clean W(110), C atom (in C4H10AlO; bonded to 3 H and Al) of the adsorbed product of the step AlMe2(OiPr) → AlMe(OiPr)* + Me*, adsorbate coverage of 0.88 per nm²; r2SCAN+rVV10 (remark: the product may have lower forms); bond length C-H: 1.09 Å; bond length C-Al: 1.96 Å; height above the adsorbate-free surface's top heavy atom: 4.1 Å
O vacancy near the interface of orthorhombic HfO2(100) on amorphous SiO2, d = 0.3 Å from interface 1 into the orthorhombic HfO2 layer, nearest neighbours 2 Hf, 1 Si; HSE (remark: one site in one model; this method missed its lab check); transition level above valence band of amorphous SiO2 (0/-1): 5.61 eV; transition level below conduction band of amorphous SiO2 (0/-1): 1.87 eV; transition level above valence band of orthorhombic HfO2 (-1/-2): 5.13 eV; transition level below conduction band of orthorhombic HfO2 (-1/-2): 0.90 eV; transition level above valence band of amorphous SiO2 (-1/-2): 5.69 eV; transition level below conduction band of amorphous SiO2 (-1/-2): 1.78 eV
amorphous ternary oxide containing indium and gallium in a mole ratio of 2 to 1, O atom (bonded to 4 In at 2.12 to 2.27 Å), defect-free quenched configuration #8; LAK on r2SCAN geometries (remark: such values missed their lab check; a learned potential made the glass); quadrupole coupling C_Q of ¹⁷O: 3.51 MHz
Co_i in amorphous TeO2, q = +2, mean over supercells; PBEsol on r2SCAN geometries (remark: not checked against measurements; a learned potential made the glass); barrier to migrate 10 Å from its lowest site: 1.49 eV
F/c-TaN(100) (cubic phase) with 7.8 F atoms nm⁻² adsorbed on the originally clean surface, reaction F(g) → F(surface), 0.77 nm² supercell; rev-vdW-DF2//r2SCAN+rVV10 (remark: not checked against measurements; r2SCAN+rVV10's magnetism here may be an artefact; the starting surface has a lower form); mean reaction energy (from zero up to this coverage): -5.63 eV
the gas-phase ligand exchange WBr5 + TiCl4 → WBr4Cl + TiBrCl3; PBE0-D3(BJ)//ωB97X-D3(BJ) (remark: not checked against measurements; strong spin-orbit coupling is left out); transition-state enthalpy at 298 K (relative to the separated reactants, doublet path, step 1 of 2): -11.3 kJ/mol
α-Al2O3 (R-3c, rhombohedral), O-Hf pair (O_{i}–Hf_{Al}), most favourable atomic arrangement for each defect charge; DD-r2SCAN (remark: not checked against measurements); relaxation volume (charge -1, Fermi level at the valence band top): 18.2 Å³; relaxation volume (charge -1, Fermi level at the conduction band bottom): 10.1 Å³; slope of the formation energy with tensile biaxial strain in the (001) plane (charge -1, Fermi level at the valence band top): -600 meV/%; slope of the formation energy with tensile strain under uniaxial stress along [100] (charge -1, Fermi level at the valence band top, minimum over orientations): -268 meV/%; slope of the formation energy with tensile strain under uniaxial stress along [100] (charge -1, Fermi level at the valence band top, maximum over orientations): -176 meV/%
amorphous ternary oxide containing indium and zinc in a mole ratio of 1 to 5, O atom (bonded to 4 Zn; 2.81 Å from the defect) at an O vacancy (charge +2; the missing O was bonded to 4 Zn; nearest metals Zn at 1.9 Å, Zn at 2.0 Å, Zn at 2.1 Å, Zn at 2.9 Å and Zn at 3.3 Å); HSE06 on r2SCAN geometries (remark: such values missed their lab check; a learned potential made the glass); quadrupole coupling C_Q of ¹⁷O: 2.64 MHz
gaseous SbCl2(NEtMe), name: dichloro(ethylmethylamido)antimony; CCSD(T)//ωB97X-D3(BJ) (remark: not checked against measurements; the ion is at best metastable); adiabatic ionization energy: 8.13 eV
the reactant complex of the gas-phase protolysis Mo(NH2)F5 + NH3 → Mo(NH2)2F4 + HF, singlet; ωB97X-D3(BJ); H-F distance (bond that the reaction forms): 2.19 Å; H-F Mayer bond order (bond that the reaction forms): 0.00
RuSi (Pm-3m, cubic), Re substitutional on Si (Re_{Si}); r²SCAN (remark: not checked against measurements; may not be converged with the cell's size); solution energy (against bulk Re and bulk Si): 3.33 eV
cubic diamond (C), Zn on a lattice site (Zn_{C}), charge 0, spin 1, about C2v symmetry, nucleus: C with 3 C at 1.48 to 1.51 Å and 1 Zn at 1.78 Å, 2.94 Å from the atom with the most spin, mean of 2 alike; DD-PBE0 on HSE06 geometries; isotropic ¹³C hyperfine coupling a: 7.37 MHz; axial ¹³C hyperfine coupling b (A∥ = a + 2b): 8.07 MHz; net spin on the atom (in its Voronoi cell): 0.132 electrons
GeO2 on Ge(001), O atom (bonded to 2 Ge at 1.76 to 1.77 Å with an angle of 154°; 1.8 Å from the defect's centre; 0.5 Å into the Ge from the interface) at a Ge dangling bond (backed by two Ge and one O) (charge 0; spin moment 1 μB; 0.8 Å into the Ge from the interface) in a stack; HSE (remark: one small model of the interface); intrinsic-atomic-orbital (IAO) charge of O (ground state): -0.81 e
diamond cubic Si (Fd-3m), C on Si's site next to N on Si's site, net spin 1 μB at charge 0 and 0 μB at charge -1; r²SCAN (remark: such values missed their lab check); relaxation energy (charge 0, from the geometry of charge -1): 0.08 eV; Huang Rhys factor (charge 0, from the geometry of charge -1): 2.3; effective phonon energy (charge 0, along the 0/-1 configuration coordinate): 34 meV; relaxation energy (charge -1, from the geometry of charge 0): 0.09 eV; Huang Rhys factor (charge -1, from the geometry of charge 0): 2.4; effective phonon energy (charge -1, along the 0/-1 configuration coordinate): 36 meV
clean rutile SnO2(110) slab, ordered monolayer of the alcohol C12H26O (R-OH → RO* + H*, R = dodecyl, H* on a surface anion); optB88-vdW on rev-vdW-DF2 geometries (remark: not checked against measurements; sensitive to the slab's thickness; a small difference, which magnifies errors; at one density or more, protons moved, so the layer isn't quite the equation's product); reaction energy per added molecule (on going from 3.11 to 4.66 per nm², negative if favourable): -2.0 eV
amorphous phase of In-Ga-Zn-O with 2:1:3 cation stoichiometry, In atom (bonded to 5 O; 3.92 Å from the defect) at interstitial H (charge +1; as a hydroxyl; nearest metals Zn at 2.4 Å, Ga at 2.4 Å, In at 2.4 Å, Zn at 2.6 Å and In at 2.7 Å); r²SCAN (remark: not checked against measurements; a learned potential made the glass; includes a lasting rearrangement of the glass; without the cell's charged background, about 0.2 eV higher per unit of positive charge; with the core hole its sign may differ); initial-state In 1s binding-energy shift (relative to its element's mean in the defect-free film): 0.01 eV; initial-state In 1s binding-energy shift (relative to the same atom without the defect): -0.17 eV
clean rutile TiO2(110) slab, ordered monolayer of the carboxylic acid C3H6O2 (R-COOH → RCOO* + H*, R = ethyl, H* on a surface anion); optB88-vdW on rev-vdW-DF2 geometries (remark: not checked against measurements; sensitive to the slab's thickness; a small difference, which magnifies errors; at one density or more, not every molecule is bonded to the surface; at one density or more, protons moved, so the layer isn't quite the equation's product); reaction energy per added molecule (on going from 3.49 to 5.23 per nm², negative if favourable): -1.1 eV
amorphous ternary oxide containing indium and gallium in a mole ratio of 1 to 1, 14 non-hydroxyl O atoms (those within 4 Å of the defect) at interstitial H (charge +1; as a hydroxyl; nearest metals Ga at 2.4 Å, In at 2.6 Å, In at 2.6 Å, In at 2.7 Å and In at 2.9 Å); r²SCAN (remark: not checked against measurements; a learned potential made the glass; without the cell's charged background, about 0.2 eV higher per unit of positive charge); mean initial-state O 1s binding-energy shift (relative to the same atoms without the defect): 0.20 eV
Cl-for-O substitution in amorphous In-Ga oxide with 1 In to every 5 Ga, Ga–O bond distances of 1.85, 1.90 and 1.91 Å at this oxygen site before the defect is introduced; r²SCAN (remark: a learned potential made the glass; not checked against measurements; one site in one model; includes a lasting rearrangement of the glass); reaction energy of filling the O vacancy (negative if favourable) (from ½Cl2, charge 0 when empty and +1 when filled, Fermi level at the conduction band minimum): -1.30 eV; reaction energy of filling the O vacancy (negative if favourable) (from ½Cl2, charge +2 when empty and +1 when filled, Fermi level at the conduction band minimum): -1.37 eV
(Zn, Hf)-codoped w-GaN with Zn on 8.33% and Hf on 8.33% of cation sites, (0001) thin film, 0% epitaxial strain, one Ga40Zn4Hf4N48 SQS supercell, lowest unconstrained path found for ferroelectric switching of 48 f.u.; LDA (remark: not checked against measurements); switching barrier: 104.1 meV per formula unit
amorphous Ta2O5 bearing 4.7 OH groups per square nanometer, C atom (in C4H13N2OTi; bonded to 3 H and N; C-N 1.44 Å; one of 2 alike) of the adsorbed product of the step O-Ti(NMe2)3* + H2O → O-Ti(NMe2)2(OH)* + HNMe2 (earlier: Ti(NMe2)4 binds at O-H and loses NMe2 as HNMe2), adsorbate coverage of 0.79 per nm²; PBEsol ΔSCF on r2SCAN+rVV10 geometries (remark: not checked against measurements; one small patch, and a learned potential made the glass; the surface is metastable, as it has a lower form; the product may have lower forms); core-level C 1s binding-energy shift (relative to C bonded to 3 H and N in gaseous Ti(NMe2)4, a mean over 8 such atoms): -0.28 eV
amorphous phase of In-Ga-Zn-O with 3:2:1 cation stoichiometry, O atom (bonded to 2 Ga and 1 Zn; 3.37 Å from the defect) at an O vacancy holding one H (charge -1; as H on metal; the missing O was bonded to 1 In, 2 Ga and 1 Zn; nearest metals Ga at 1.8 Å, In at 1.9 Å, Ga at 2.3 Å, Zn at 2.3 Å and Ga at 3.5 Å); r²SCAN (remark: not checked against measurements; a learned potential made the glass; metals trap two of the electrons, and in HSE06 such forms are almost never as stable as charge +1; without the cell's charged background, about 0.2 eV higher per unit of positive charge; with the core hole its sign may differ); initial-state O 1s binding-energy shift (relative to its element's mean in the defect-free film): 0.34 eV; initial-state O 1s binding-energy shift (relative to the same atom without the defect): 0.09 eV
monoclinic HfO2 (P21/c), Ca on Hf's site next to S on O's site, charge -1, spin 1/2, on the O site with 3 Hf at a mean 2.08 Å, about C1 symmetry, nucleus: O with 3 Hf at 2.09 to 2.20 Å and 1 Ca at 2.35 Å, 2.94 Å from the atom with the most spin; r2SCAN on HSE06 geometries (remark: this charge is never the stable one; in a test radical the isotropic part was over 25% off the all-electron value); isotropic ¹⁷O hyperfine coupling a: -15.4 MHz; axial ¹⁷O hyperfine coupling b (A∥ = a + 2b): -6.12 MHz
ZnO(0001) (wurtzite, hydroxylated, 5.6 bridging OH/nm²), surface Zn atom (bonded to H and 3 O; 1.2 Å below the adsorbate-free surface's top heavy atom) beside reacted trisilylamine (split into H8NSi3 (on O and Zn) and H (on Zn)), adsorbate coverage of 0.92 per nm²; r2SCAN+rVV10 (remark: the slab has an unscreened polarization field; other products may be lower); bond length Zn-H: 1.61 Å; shortest bond length Zn-O: 1.97 Å; longest bond length Zn-O: 2.03 Å